Simulation summary

1. a-InGaZnO4 model prepared by cooling at 3 K/ps, Zn atom (bonded to 3 O; to 4 O without the defect; 2.89 Å from the defect) at interstitial H (charge -1; as a hydroxyl; nearest metals Zn at 2.3 Å, Zn at 2.6 Å, Zn at 2.6 Å, In at 2.7 Å and Zn at 2.9 Å): LAK on r2SCAN geometries (remark: such values missed their lab check; a learned potential made the glass; metals trap two of the electrons, and in HSE06 such forms are almost never as stable as charge +1; includes a lasting rearrangement of the glass) quadrupole coupling C_Q of ⁶⁷Zn 8.1 MHz